First-principles data

the aqueous cleavage of the Si-N bond of Si(OH)2-NH in the ring Si(OH)2NH(SiH2NH) (a cluster model of silicon nitride) by acid hydrolysis with H3O⁺, 3 further explicit waters, etchant at 1 mol/L, associative path / ωB97M-V/SMD//B3LYP-D4 (remark: this method missed its lab check; ωB97M-V's Si-N barriers are far below those from measured etch rates) / gas-phase electronic contribution to ΔG‡ at 25 °C: -88.4 kJ/mol / contribution of implicit solvation to the free energy of activation at 25 °C: 30.3 kJ/mol / zero-point correction to the Gibbs free energy barrier at 25 °C: 11.7 kJ/mol / thermal enthalpy term in the activation free energy at 25 °C: 0.0 kJ/mol / entropy term (-TΔS) of the free energy barrier at 25 °C: 52.0 kJ/mol
aqueous Ge-Si scission with HF as the etching species (GeH(GeH₃)(SiH₃)-SiH₃ cluster for SiGe), 1 M etchant, +3 explicit H2O, direct reaction, no adduct formed / ωB97M-V/SMD//B3LYP-D4 (remark: this method missed its lab check; ωB97M-V's barriers for Ge and SiGe are far above those from measured etch rates) / gas-phase electronic contribution to ΔG‡ at 25 °C: 194.7 kJ/mol / contribution of implicit solvation to the free energy of activation at 25 °C: -49.1 kJ/mol / zero-point correction to the Gibbs free energy barrier at 25 °C: -10.6 kJ/mol / thermal enthalpy term in the activation free energy at 25 °C: 5.3 kJ/mol / entropy term (-TΔS) of the free energy barrier at 25 °C: 38.5 kJ/mol
aqueous cleavage of the Sn-O bond of Sn(OH)3-OZn(OH)(H2O)2 (a cluster model of an oxide of In, Ga, Zn or Sn, such as IGZO or ITO) by HF, plus 3 explicit H2O, etchant conc. 1 M, route beginning with attachment of the incoming group to the metal / ωB97M-V/SMD//B3LYP-D4 (remark: this method missed its lab check; the metal has fewer neighbors than in many solids, so may react far more easily than its film; the metal may hold too few waters; ωB97M-V's barriers on metals are below measured ones; forms with a further bridge, which can be much lower, were left out) / gas-phase electronic contribution to ΔG‡ at 25 °C: -21.2 kJ/mol / contribution of implicit solvation to the free energy of activation at 25 °C: 88.8 kJ/mol / zero-point correction to the Gibbs free energy barrier at 25 °C: -2.5 kJ/mol / thermal enthalpy term in the activation free energy at 25 °C: 0.0 kJ/mol / entropy term (-TΔS) of the free energy barrier at 25 °C: -2.5 kJ/mol
Si-O bond breaking by H₃PO₄ (aqueous, SiO_xN_y cluster model Si(NH₂)₃-OSiH₃), 3 extra explicit H2O, [etchant] = 1 M, associative pathway / ωB97M-V/SMD//B3LYP-D4 (remark: this method missed its lab check; probably overstates the barrier, as another protonated group would leave first) / gas-phase electronic contribution to ΔG‡ at 25 °C: 90.8 kJ/mol / contribution of implicit solvation to the free energy of activation at 25 °C: 39.6 kJ/mol / zero-point correction to the Gibbs free energy barrier at 25 °C: -16.2 kJ/mol / thermal enthalpy term in the activation free energy at 25 °C: -1.7 kJ/mol / entropy term (-TΔS) of the free energy barrier at 25 °C: 3.2 kJ/mol
acidic Ge–Te hydrolysis (cluster: GeH₂(OH)-TeGeH₃, model for: GeTe, etchant: aq. H₃O⁺), 1 M etchant, +3 explicit H2O, direct reaction, no adduct formed / ωB97M-V/SMD//B3LYP-D4 (remark: this method missed its lab check; probably too high, as the hydronium must stay beside the bond) / gas-phase electronic contribution to ΔG‡ at 25 °C: 12.5 kJ/mol / contribution of implicit solvation to the free energy of activation at 25 °C: 36.4 kJ/mol / zero-point correction to the Gibbs free energy barrier at 25 °C: -2.4 kJ/mol / thermal enthalpy term in the activation free energy at 25 °C: -4.0 kJ/mol / entropy term (-TΔS) of the free energy barrier at 25 °C: 63.9 kJ/mol
aqueous cleavage of the Si-O bond of SiF2-O in the ring SiF2O(SiH2O)4 (a cluster model of SiO2) by acid hydrolysis with H3O⁺, 3 extra explicit H2O, [etchant] = 1 M, associative pathway / ωB97M-V/SMD//B3LYP-D4 (remark: this method missed its lab check; probably too high, as the hydronium must stay beside the bond) / gas-phase electronic contribution to ΔG‡ at 25 °C: 19.6 kJ/mol / contribution of implicit solvation to the free energy of activation at 25 °C: -7.6 kJ/mol / zero-point correction to the Gibbs free energy barrier at 25 °C: 3.1 kJ/mol / thermal enthalpy term in the activation free energy at 25 °C: -5.0 kJ/mol / entropy term (-TΔS) of the free energy barrier at 25 °C: 67.8 kJ/mol
aqueous Si-O scission with NH₃ as the etching species (Si(OH)₃-OSi(OH)₃ cluster for SiO₂), 3 extra explicit H2O, [etchant] = 1 M, associative pathway / ωB97M-V/SMD//B3LYP-D4 (remark: this method missed its lab check) / gas-phase electronic contribution to ΔG‡ at 25 °C: 17.6 kJ/mol / contribution of implicit solvation to the free energy of activation at 25 °C: -2.5 kJ/mol / zero-point correction to the Gibbs free energy barrier at 25 °C: 20.5 kJ/mol / thermal enthalpy term in the activation free energy at 25 °C: -9.3 kJ/mol / entropy term (-TΔS) of the free energy barrier at 25 °C: 73.8 kJ/mol
water-induced Si–N bond scission in aqueous Si(NH₂)₃-NHCH₃ (a molecular model of SiCN), extra explicit H2O: 3, medium: pure water, mechanism: associative / ωB97M-V/SMD//B3LYP-D4 (remark: this method missed its lab check; ωB97M-V's Si-N barriers are far below those from measured etch rates) / gas-phase electronic contribution to ΔG‡ at 25 °C: 44.5 kJ/mol / contribution of implicit solvation to the free energy of activation at 25 °C: -32.9 kJ/mol / zero-point correction to the Gibbs free energy barrier at 25 °C: 8.5 kJ/mol / thermal enthalpy term in the activation free energy at 25 °C: -1.1 kJ/mol / entropy term (-TΔS) of the free energy barrier at 25 °C: 44.2 kJ/mol
aqueous-phase attack of the OH⁻ ion that cleaves the Si–N bond of Si(NHSiH₃)(NH₂)₂-NHSiH₃ (a cluster representing silicon nitride), 3 extra explicit H2O, [etchant] = 1 M, associative pathway / ωB97M-V/SMD//B3LYP-D4 (remark: this method missed its lab check; ωB97M-V's Si-N barriers are far below those from measured etch rates) / gas-phase electronic contribution to ΔG‡ at 25 °C: -46.9 kJ/mol / contribution of implicit solvation to the free energy of activation at 25 °C: 32.9 kJ/mol / zero-point correction to the Gibbs free energy barrier at 25 °C: 10.5 kJ/mol / thermal enthalpy term in the activation free energy at 25 °C: -5.8 kJ/mol / entropy term (-TΔS) of the free energy barrier at 25 °C: 68.0 kJ/mol
aqueous cleavage of the Si-O bond of Si(OSiH3)3-OH (a cluster model of SiO2) by OH⁻, 3 extra explicit H2O, [etchant] = 1 M, associative pathway / ωB97M-V/SMD//B3LYP-D4 (remark: this method missed its lab check) / gas-phase electronic contribution to ΔG‡ at 25 °C: 35.6 kJ/mol / contribution of implicit solvation to the free energy of activation at 25 °C: 25.1 kJ/mol / zero-point correction to the Gibbs free energy barrier at 25 °C: -1.0 kJ/mol / thermal enthalpy term in the activation free energy at 25 °C: -8.5 kJ/mol / entropy term (-TΔS) of the free energy barrier at 25 °C: 20.3 kJ/mol
aqueous-phase silicon–germanium bond oxidation of Si(OSiH₃)(GeH₃)₂-GeH₃ (a model cluster for SiGe covered by its native oxide) with H₂O₂ as the oxidant, stepwise oxidative pathway, 1 M etchant, 3 added explicit waters / ωB97M-V/SMD//B3LYP-D4 (remark: this method missed its lab check; ωB97M-V's barriers for Ge and SiGe are far above those from measured etch rates) / gas-phase electronic contribution to ΔG‡ at 25 °C: 21.3 kJ/mol / contribution of implicit solvation to the free energy of activation at 25 °C: 24.5 kJ/mol / zero-point correction to the Gibbs free energy barrier at 25 °C: -0.9 kJ/mol / thermal enthalpy term in the activation free energy at 25 °C: -3.9 kJ/mol / entropy term (-TΔS) of the free energy barrier at 25 °C: 62.6 kJ/mol
aqueous cleavage of the B-O bond of B(OH)2-OH by H2O2 (keeping its O-O bond), 3 extra explicit H2O, [etchant] = 1 M, associative pathway / ωB97M-V/SMD//B3LYP-D4 (remark: this method missed its lab check) / gas-phase electronic contribution to ΔG‡ at 25 °C: -46.7 kJ/mol / contribution of implicit solvation to the free energy of activation at 25 °C: 51.1 kJ/mol / zero-point correction to the Gibbs free energy barrier at 25 °C: 5.2 kJ/mol / thermal enthalpy term in the activation free energy at 25 °C: -3.3 kJ/mol / entropy term (-TΔS) of the free energy barrier at 25 °C: 55.7 kJ/mol
aqueous Si-N scission with HF as the etching species (Si(NH₂)₃-N(CH₃)₂ cluster for SiCN), 3 extra explicit H2O, [etchant] = 1 M, associative pathway / ωB97M-V/SMD//B3LYP-D4 (remark: this method missed its lab check; ωB97M-V's Si-N barriers are far below those from measured etch rates) / gas-phase electronic contribution to ΔG‡ at 25 °C: 16.7 kJ/mol / contribution of implicit solvation to the free energy of activation at 25 °C: -1.5 kJ/mol / zero-point correction to the Gibbs free energy barrier at 25 °C: 4.2 kJ/mol / thermal enthalpy term in the activation free energy at 25 °C: -3.3 kJ/mol / entropy term (-TΔS) of the free energy barrier at 25 °C: 7.3 kJ/mol
aqueous-phase Si–O bond scission in the SiO₂ cluster model Si(OH)₂F-OSiH₃ by HF in the presence of HCl, 3 more waters included explicitly, 1 mol dm⁻³ etchant with its components already associated, proceeds associatively / ωB97M-V/SMD//B3LYP-D4 (remark: this method missed its lab check) / gas-phase electronic contribution to ΔG‡ at 25 °C: -56.7 kJ/mol / contribution of implicit solvation to the free energy of activation at 25 °C: 28.4 kJ/mol / zero-point correction to the Gibbs free energy barrier at 25 °C: 16.2 kJ/mol / thermal enthalpy term in the activation free energy at 25 °C: -2.6 kJ/mol / entropy term (-TΔS) of the free energy barrier at 25 °C: 59.2 kJ/mol
acidic Ge–O hydrolysis (cluster: Ge(OH)₂F-OGe(OH)₃, model for: GeO₂, etchant: aq. H₃O⁺), 3 extra explicit H2O, [etchant] = 1 M, associative pathway / ωB97M-V/SMD//B3LYP-D4 (remark: this method missed its lab check; probably too high, as the hydronium must stay beside the bond) / gas-phase electronic contribution to ΔG‡ at 25 °C: -28.1 kJ/mol / contribution of implicit solvation to the free energy of activation at 25 °C: -5.9 kJ/mol / zero-point correction to the Gibbs free energy barrier at 25 °C: 16.7 kJ/mol / thermal enthalpy term in the activation free energy at 25 °C: -8.6 kJ/mol / entropy term (-TΔS) of the free energy barrier at 25 °C: 75.0 kJ/mol
splitting of the silicon–hydrogen bond of Si(GeH₃)F₂–H (a cluster mimicking SiGe) by the OH⁻ anion in water, 3 extra explicit H2O, [etchant] = 1 M, associative pathway / ωB97M-V/SMD//B3LYP-D4 (remark: this method missed its lab check; another path, with a much lower barrier, may be taken instead) / gas-phase electronic contribution to ΔG‡ at 25 °C: 93.4 kJ/mol / contribution of implicit solvation to the free energy of activation at 25 °C: -5.1 kJ/mol / zero-point correction to the Gibbs free energy barrier at 25 °C: -13.5 kJ/mol / thermal enthalpy term in the activation free energy at 25 °C: -2.9 kJ/mol / entropy term (-TΔS) of the free energy barrier at 25 °C: 3.6 kJ/mol
water-induced splitting of the Si–N linkage of Si(NHSiH₃)₂F-NHSiH₃ (a molecular model of silicon nitride) in aqueous media, extra explicit H2O: 3, medium: pure water, mechanism: associative / ωB97M-V/SMD//B3LYP-D4 (remark: this method missed its lab check; ωB97M-V's Si-N barriers are far below those from measured etch rates) / gas-phase electronic contribution to ΔG‡ at 25 °C: 42.3 kJ/mol / contribution of implicit solvation to the free energy of activation at 25 °C: -28.2 kJ/mol / zero-point correction to the Gibbs free energy barrier at 25 °C: 2.0 kJ/mol / thermal enthalpy term in the activation free energy at 25 °C: -5.4 kJ/mol / entropy term (-TΔS) of the free energy barrier at 25 °C: 57.8 kJ/mol
Si(CH₃)(OH)₂–OSi(OH)₃ + F⁻(aq) (Si–O cleavage, low-k OSG cluster model), 3 extra explicit H2O, [etchant] = 1 M, associative pathway / ωB97M-V/SMD//B3LYP-D4 (remark: this method missed its lab check) / gas-phase electronic contribution to ΔG‡ at 25 °C: -94.6 kJ/mol / contribution of implicit solvation to the free energy of activation at 25 °C: 69.6 kJ/mol / zero-point correction to the Gibbs free energy barrier at 25 °C: 19.2 kJ/mol / thermal enthalpy term in the activation free energy at 25 °C: -6.6 kJ/mol / entropy term (-TΔS) of the free energy barrier at 25 °C: 72.1 kJ/mol
Si-N bond breaking by H2O (HF-assisted, aqueous, Si3N4 cluster model Si(NH₂)₃-NH₂), 3 extra explicit H2O, [etchant] = 1 M, associative pathway / ωB97M-V/SMD//B3LYP-D4 (remark: this method missed its lab check; ωB97M-V's Si-N barriers are far below those from measured etch rates) / gas-phase electronic contribution to ΔG‡ at 25 °C: 160.0 kJ/mol / contribution of implicit solvation to the free energy of activation at 25 °C: -89.7 kJ/mol / zero-point correction to the Gibbs free energy barrier at 25 °C: -7.4 kJ/mol / thermal enthalpy term in the activation free energy at 25 °C: 1.7 kJ/mol / entropy term (-TΔS) of the free energy barrier at 25 °C: -4.4 kJ/mol
the aqueous cleavage of the Ge-O bond of Ge(OH)3-OSiH3 (a cluster model of SiGe's oxide) by acetic acid, 3 further explicit waters, etchant at 1 mol/L, associative path / ωB97M-V/SMD//B3LYP-D4 (remark: this method missed its lab check) / gas-phase electronic contribution to ΔG‡ at 25 °C: 59.3 kJ/mol / contribution of implicit solvation to the free energy of activation at 25 °C: -64.5 kJ/mol / zero-point correction to the Gibbs free energy barrier at 25 °C: 0.0 kJ/mol / thermal enthalpy term in the activation free energy at 25 °C: -1.1 kJ/mol / entropy term (-TΔS) of the free energy barrier at 25 °C: 59.4 kJ/mol
hydrolysis in liquid water of the Si–C linkage of a Si(OH)₃-CH₃ cluster representing a low-dielectric-constant organosilicate, extra explicit H2O: 3, medium: pure water, mechanism: associative / ωB97M-V/SMD//B3LYP-D4 (remark: this method missed its lab check) / gas-phase electronic contribution to ΔG‡ at 25 °C: 144.5 kJ/mol / contribution of implicit solvation to the free energy of activation at 25 °C: 6.8 kJ/mol / zero-point correction to the Gibbs free energy barrier at 25 °C: 6.0 kJ/mol / thermal enthalpy term in the activation free energy at 25 °C: -6.3 kJ/mol / entropy term (-TΔS) of the free energy barrier at 25 °C: 56.9 kJ/mol
Si–N bond-breaking reaction of Si(NH₂)₃-NH₂ (a cluster representing silicon nitride) with F⁻ and NH₄⁺ in water, 3 more waters included explicitly, 1 mol dm⁻³ etchant with its components already associated, proceeds associatively / ωB97M-V/SMD//B3LYP-D4 (remark: this method missed its lab check; ωB97M-V's Si-N barriers are far below those from measured etch rates) / gas-phase electronic contribution to ΔG‡ at 25 °C: -31.4 kJ/mol / contribution of implicit solvation to the free energy of activation at 25 °C: 16.2 kJ/mol / zero-point correction to the Gibbs free energy barrier at 25 °C: 7.0 kJ/mol / thermal enthalpy term in the activation free energy at 25 °C: 2.2 kJ/mol / entropy term (-TΔS) of the free energy barrier at 25 °C: 44.3 kJ/mol
the aqueous cleavage of the Ge-Ge bond of Ge(GeH3)(OH)2-GeH3 (a cluster model of germanium) by NH2O⁻, 3 further explicit waters, etchant at 1 mol/L, associative path / ωB97M-V/SMD//B3LYP-D4 (remark: this method missed its lab check; ωB97M-V's barriers for Ge and SiGe are far above those from measured etch rates) / gas-phase electronic contribution to ΔG‡ at 25 °C: 88.6 kJ/mol / contribution of implicit solvation to the free energy of activation at 25 °C: 0.9 kJ/mol / zero-point correction to the Gibbs free energy barrier at 25 °C: -17.5 kJ/mol / thermal enthalpy term in the activation free energy at 25 °C: 0.0 kJ/mol / entropy term (-TΔS) of the free energy barrier at 25 °C: 0.0 kJ/mol
aqueous oxidation of the Si-H bond of Si(OH)-H on an edge of a ten-atom cage cut from silicon and capped with H, as on a (100) face (a cluster model of silicon) by H2O2, stepwise oxidative pathway, 1 M etchant, 3 added explicit waters / ωB97M-V/SMD//B3LYP-D4 (remark: this method missed its lab check) / gas-phase electronic contribution to ΔG‡ at 25 °C: 7.1 kJ/mol / contribution of implicit solvation to the free energy of activation at 25 °C: 52.5 kJ/mol / zero-point correction to the Gibbs free energy barrier at 25 °C: 1.3 kJ/mol / thermal enthalpy term in the activation free energy at 25 °C: -4.3 kJ/mol / entropy term (-TΔS) of the free energy barrier at 25 °C: 64.4 kJ/mol